Computed values

half-Heusler HfPtGe was studied in PET-MAD-S 1.6+D3(BJ) (machine-learned potential), where its min. optical phonon freq. at Γ (imag. as negative) equals 170.8 cm⁻¹.